DFT results

compound & system & functional & remark & lower bound on the transition state's imaginary frequency [cm-1] \\
\hline
clean tungsten (110) surface & reaction RuCpEt(CO)2 → Ru(C5H5)Et(CO)* + CO* (RuCpEt(CO)2 = dicarbonyl(cyclopentadienyl)(ethyl)ruthenium), simulation cell cross-section 1.13 nm² & r2SCAN+rVV10 & an unconfirmed saddle & 195 \\
α-cristobalite SiO$_{2}$(101) with a surface fluorine density of 4.9 nm⁻² & etch step (*O)2SiF2 + CHF3(g) → (*O)SiF3 + *OCHF2 (CHF3 breaking the Si-O back bond; once the site has reacted with 1 HF), supercell cross-section 1.63 nm² & r2SCAN+rVV10 & so low a frequency is only rough & 156 \\
Si$_{0.5}$Ge$_{0.5}$(100)-2×1 with one H saturating the dangling bond of each dimer atom & etch step (*Si)Si(OH)3 + H2O(g) → *SiH + Si(OH)4(g) (H2O breaking the last Si-Si back bond; once the site has reacted with 2 H2O), at the Si initially coordinated to three O (1.63, 1.64, 1.65 Å) and one Si (2.36 Å), cleavage of its 2.36 Å bond, 1.22 nm² surface cell & r2SCAN+rVV10 & one random arrangement of the alloy; so low a frequency is only rough & 153 \\
(2×1)-reconstructed Ge(100) surface with each dimer atom capped by a single H & etch step (*Ge)2(*GeH)GeH + HF(g) + H2O(g) → (*Ge)2(*GeH)GeF + H2(g) + H2O(g) (HF replacing H, with H2O as the proton's relay), supercell cross-section 1.28 nm² & r2SCAN+rVV10 & - & 573 \\
InGaZnO$_{4}$ (amorphous, clean surface) & etch step PF3(g) → F (on 1 In and 1 Zn) + PF2 (on 1 O) (PF3 breaking its P-F bond), supercell cross-section 1.16 nm² & r2SCAN+rVV10 & one patch of a glass that a learned potential made; so low a frequency is only rough & 95 \\
(NH$_{2}$ + H)/GaN(10$\bar{1}$0) (1 NH$_{2}$ per top Ga site, 1 H per top N site) & etch step *NH + HCl(g) → Cl (on 1 Ga) + *NH-H (HCl splitting its H-Cl bond), supercell cross-section 0.99 nm² & r2SCAN+rVV10 & the saddle covers only a later part of the step; so low a frequency is only rough & 42 \\
H-terminated Si(001)-(2×1) stepped surface whose SB step edges are rebonded & reaction Si3H8(g) + H* → Si2H5* + SiH4(g) (exchange with a surface group; the molecule's Si atom gives one of its own H atoms to the leaving group, and takes the surface's) at a surface Si atom that is rebonded to a step, periodic surface cell, 4.73 nm² & r2SCAN+rVV10 & - & 102 \\
β-Si$_{3}$N$_{4}$(0001) with respective NH$_{2}$ and NH surface densities of 6.0 and 6.0 nm⁻² & reaction N-SiH3* + NH2 → N-SiH2* + NH3 (hydrogen abstraction by a radical; following N-H* + SiH3(NiPr2) → N-SiH3* + HNiPr2; the grafted Si is bonded to one NH of the surface), slab area 1.50 nm² per cell & r2SCAN+rVV10 & so low a frequency is only rough & 55 \\
InP(110) (clean surface) & reaction Si2H6(g) → SiH3* + SiH3* (dissociative adsorption; SiH3 goes to the In atom and SiH3 to the P atom) at two top atoms that surface each other across a trough (bare In and bare P), slab area 1.47 nm² per cell & r2SCAN+rVV10 & so low a frequency is only rough & 143 \\
amorphous MoO$_{3}$ with an OH density of 4.1 nm⁻², as a model of native Mo oxide & reaction O-H* + Mo(cht)(CO)3 → O-Mo(CO)3(cht·H)* (Mo(cht)(CO)3 = tricarbonyl(cycloheptatriene)molybdenum), simulation cell cross-section 1.46 nm² & r2SCAN+rVV10 & its electronic state is in doubt; one patch of a glass that a learned potential made & 1260 \\
pristine (0001) facet of α-Al$_{2}$O$_{3}$ & etch step *Al + *OH + HBr(g) → *Al-Br + H2O(g) (HBr turning OH into H2O; once the site has reacted with 1 HBr), supercell cross-section 1.37 nm² & r2SCAN+rVV10 & so low a frequency is only rough & 127 \\
hydroxylated m-HfO$_{2}$($\bar{1}$11) with 2.3 terminal and 2.3 bridging OH plus 2.3 H$_{2}$O per nm² & etch step *Hf + *OH + HF(g) + NH3(g) → *Hf-F + H2O(g) + NH3(g) (HF turning OH into H2O, with NH3 as the proton's relay), 1.31 nm^2 surface supercell & r2SCAN+rVV10 & the saddle covers only a later part of the step & 298 \\
clean cobalt (0001) surface & reaction AlMe2(OiPr) → C5H12AlO* + H* (by C-H scission; AlMe2(OiPr) = isopropoxodimethylaluminium), simulation cell cross-section 0.84 nm² & r2SCAN+rVV10 & - & 866 \\